DFT results

Calculations on the neutral point defect v(Pt) in Ga6HfPt in R-3m, no. 166 (32-atom cell, from the pure elements) with r2SCAN-L (remark: doubtful: it includes the strain energy of another functional's geometry) yield a ΔEf of 1.8 eV.
With SCAN, we obtain for the neutral point defect Se(Te) (site 4 of 5) in Sb4SeTe5 in Imm2, no. 44 (30-atom cell, from the pure elements) (remark: doubtful: it includes the strain energy of another functional's geometry) a ΔEf of 0.1 eV.
Calculations on the neutral point defect Te(S) in S2TeZn3 in Imm2, no. 44 (30-atom cell, from the pure elements) with r2SCAN+D3(BJ) yield a ΔEf of 1.2 eV.
Calculations on the neutral point defect Ti(Mn) in Mn4SnTi in F-43m, no. 216 (24-atom cell, from the pure elements) with DFT-PBEsol yield a ΔEf of -0.1 eV.
With MS0, we obtain for the neutral point defect v(Ba) in BaInO5Ta in C2/c, no. 15 (32-atom cell, from the pure elements) (remark: doubtful: it includes the strain energy of another functional's geometry) a ΔEf of 9.3 eV.
With hybrid DFT (HSE06), we obtain for a neutral La-on-Co antisite in CaLaCo4P4 in P4/mmm (40-atom cell, from the pure elements) (remark: doubtful: it includes the strain energy of another functional's geometry) a ΔEf of 2.6 eV.
With PET-OMAD-S (machine-learned potential), we obtain for the neutral point defect v(Ru) (14-fold site) in GeRu3Si2 in P4/mmm, no. 123 (24-atom cell, from the pure elements) a ΔEf of 1.9 eV.
With SOGGA, we obtain for a neutral In vacancy (site 2 of 4) in In6P5As in Pmm2 (24-atom cell, from the pure elements) (remark: doubtful: it includes the strain energy of another functional's geometry) a ΔEf of 4.3 eV.